Calculated properties

Compound, System, Functional, Remark, Result
amorphous In-Ga-Zn oxide (In:Ga:Zn = 2:2:1), "In atom (bonded to 6 O; 2.63 Å from the defect) at interstitial H (charge -1; as a hydroxyl; nearest metals Ga at 2.6 Å, In at 2.6 Å, Ga at 2.6 Å, In at 2.7 Å and Ga at 3.1 Å)", DFT (r2SCAN), "such values missed their lab check, which had only other elements; a learned potential made the glass; it may ionize in a larger cell; metals trap two of the electrons, and in HSE06 such forms are almost never as stable as charge +1", ¹¹⁵In C_Q -213 MHz; electric field gradient asymmetry parameter 0.27
amorphous form of In₂O₃, "In atom (with a share of the trapped electrons; neighbours O at 2.10, 2.12, 2.18 and 2.30 Å; nearest metal In at 2.87 Å; 5.38 Å from the defect) at interstitial H (charge -1; as a hydroxyl; nearest metals In at 2.6 Å, In at 2.7 Å, In at 3.0 Å, In at 3.1 Å and In at 3.2 Å)", LAK on r2SCAN geometries, "such values missed their lab check, which had only other elements; a learned potential made the glass; it may ionize in a larger cell; metals trap two of the electrons, and in HSE06 such forms are almost never as stable as charge +1; includes a lasting rearrangement of the glass; the sign means little, as η is near 1", ¹¹⁵In C_Q -181 MHz; electric field gradient asymmetry parameter 0.90
"amorphous multicomponent oxide with In, Ga and Zn cations in a mole ratio of 1:4:1", "In atom (bonded to 5 O at 2.03 to 2.26 Å), defect-free, melt-quenched sample 1", HSE06 on r2SCAN geometries, "such values missed their lab check, which had only other elements; a learned potential made the glass; the sign means little, as η is near 1", ¹¹⁵In C_Q -254 MHz
"amorphous multicomponent oxide with In, Ga and Zn cations in a mole ratio of 5:1:3", "In atom (bonded to 6 O; 3.65 Å from the defect) at interstitial H (charge +1; as a hydroxyl; nearest metals Zn at 2.4 Å, In at 2.7 Å, Ga at 2.8 Å, In at 2.8 Å and Zn at 3.0 Å)", DFT (r2SCAN), "such values missed their lab check, which had only other elements; a learned potential made the glass", ¹¹⁵In C_Q -166 MHz; electric field gradient asymmetry parameter 0.79
amorphous InGaZnO₄ with a low mass density of 5.24 g cm⁻³, "In atom (bonded to 6 O; 3.37 Å from the defect) at interstitial H (charge -1; as a hydroxyl; nearest metals Zn at 2.5 Å, In at 2.7 Å, In at 2.9 Å, Zn at 3.0 Å and In at 3.4 Å)", DFT (r2SCAN), "such values missed their lab check, which had only other elements; a learned potential made the glass; the structure isn't a minimum in HSE06; it may ionize in a larger cell; metals trap two of the electrons, and in HSE06 such forms are almost never as stable as charge +1", ¹¹⁵In C_Q 236 MHz; electric field gradient asymmetry parameter 0.44
"amorphous multicomponent oxide with In, Ga and Zn cations in a mole ratio of 1:1:4", "In atom (bonded to 6 O; 3.50 Å from the defect) at an O vacancy (charge +2; the missing O was bonded to 1 In, 1 Ga and 1 Zn; nearest metals In at 2.3 Å, Zn at 2.5 Å, Ga at 2.7 Å, In at 3.4 Å and In at 3.5 Å)", DFT (r2SCAN), "such values missed their lab check, which had only other elements; a learned potential made the glass", ¹¹⁵In C_Q 105 MHz; electric field gradient asymmetry parameter 0.41
"amorphous multicomponent oxide with In, Ga and Zn cations in a mole ratio of 4:1:1", "In atom (bonded to 5 O at 2.08 to 2.18 Å), defect-free, melt-quenched sample 1", DFT (r2SCAN), "such values missed their lab check, which had only other elements; a learned potential made the glass; the sign means little, as η is near 1", ¹¹⁵In C_Q 175 MHz; electric field gradient asymmetry parameter 0.93
"amorphous multicomponent oxide with In, Ga and Zn cations in a mole ratio of 10:1:1", "In atom (bonded to 6 O; 3.86 Å from the defect) at an O vacancy (charge 0; the missing O was bonded to 3 In; nearest metals In at 1.5 Å, In at 1.9 Å, In at 2.6 Å, In at 3.0 Å and In at 3.5 Å)", HSE06 on r2SCAN geometries, "such values missed their lab check, which had only other elements; a learned potential made the glass", ¹¹⁵In C_Q -155 MHz
"amorphous multicomponent oxide with In, Ga and Zn cations in a mole ratio of 5:1:6", "In atom (with a share of the trapped electrons; neighbours O at 2.03, 2.04, 2.21 and 2.26 Å; nearest metal Zn at 3.10 Å; 2.18 Å from the defect) at an O vacancy (charge 0; the missing O was bonded to 4 In; nearest metals In at 1.5 Å, In at 2.1 Å, In at 2.2 Å, In at 2.6 Å and Zn at 3.7 Å)", HSE06 on r2SCAN geometries, "such values missed their lab check, which had only other elements; a learned potential made the glass; the sign means little, as η is near 1", ¹¹⁵In C_Q 337 MHz; electric field gradient asymmetry parameter 1
amorphous In-Ga-Zn oxide (In:Ga:Zn = 1:2:1), "In atom (bonded to 5 O; 3.55 Å from the defect) at an O vacancy holding two H (charge +2; as one H on metal and a hydroxyl; the missing O was bonded to 1 In, 2 Ga and 1 Zn; nearest metals Ga at 1.7 Å, Ga at 2.2 Å, In at 2.4 Å, Zn at 2.5 Å and Zn at 3.6 Å)", DFT (r2SCAN), "such values missed their lab check, which had only other elements; a learned potential made the glass", ¹¹⁵In C_Q 233 MHz; electric field gradient asymmetry parameter 0.43
amorphous In-Ga-Zn oxide (In:Ga:Zn = 2:1:1), "In atom (bonded to 6 O at 2.06 to 2.53 Å), defect-free, quenched sample 6", DFT (r2SCAN), "such values missed their lab check, which had only other elements; a learned potential made the glass", ¹¹⁵In C_Q -274 MHz; electric field gradient asymmetry parameter 0.51
"amorphous multicomponent oxide with In, Ga and Zn cations in a mole ratio of 2:3:1", "In atom (bonded to 5 O; 3.70 Å from the defect) at interstitial H (charge +1; as a hydroxyl; nearest metals Ga at 2.4 Å, Ga at 2.5 Å, Ga at 2.8 Å, Ga at 2.8 Å and In at 3.2 Å)", HSE06 on r2SCAN geometries, "such values missed their lab check, which had only other elements; a learned potential made the glass", ¹¹⁵In C_Q -110 MHz
amorphous In-Ga-Zn oxide (In:Ga:Zn = 3:1:2), "In atom (bonded to 5 O; 3.81 Å from the defect) at interstitial H (charge -1; as H on metal; nearest metals In at 1.7 Å, Ga at 1.9 Å, Zn at 2.9 Å, Ga at 3.0 Å and Ga at 3.2 Å)", DFT (r2SCAN), "such values missed their lab check, which had only other elements; a learned potential made the glass; usually not the lowest form at this charge", ¹¹⁵In C_Q -135 MHz; electric field gradient asymmetry parameter 0.44
"amorphous multicomponent oxide with In, Ga and Zn cations in a mole ratio of 4:2:3", "In atom (bonded to 5 O; 3.89 Å from the defect) at an O vacancy holding two H (charge +2; as one H on metal and a hydroxyl; the missing O was bonded to 1 In, 1 Ga and 2 Zn; nearest metals Ga at 1.8 Å, Zn at 2.1 Å, In at 2.5 Å, Zn at 2.9 Å and Zn at 3.5 Å)", LAK on r2SCAN geometries, "such values missed their lab check, which had only other elements; a learned potential made the glass", ¹¹⁵In C_Q -210 MHz
"amorphous multicomponent oxide with In, Ga and Zn cations in a mole ratio of 3:1:1", "In atom (bonded to 5 O at 2.08 to 2.25 Å), defect-free, melt-quenched sample 4", DFT (r2SCAN), "such values missed their lab check, which had only other elements; a learned potential made the glass", ¹¹⁵In C_Q 299 MHz; electric field gradient asymmetry parameter 0.85
"amorphous multicomponent oxide with In, Ga and Zn cations in a mole ratio of 1:1:2", "In atom (bonded to 5 O at 2.10 to 2.19 Å), defect-free, melt-quenched sample 3", DFT (r2SCAN), "such values missed their lab check, which had only other elements; a learned potential made the glass", ¹¹⁵In C_Q 180 MHz; electric field gradient asymmetry parameter 0.65